Computed values

Task: estimate the DFT-r2SCAN result for manganese tetraboride in Pnnm (+1.5% [001] uniaxial strain).
Answer: electronic DOS in a window of about ±0.2 eV centered on the Fermi energy 0.102 states/eV per atom, near-E_F spin polarization -12.94 % and highest spin moment of any atom 0.752 μ_B

Q: What does mBEEF give for Ta2VPd12 in I4/m?
A: The electronic DOS in a window of about ±0.4 eV centered on the Fermi energy is 0.812 states/eV per atom.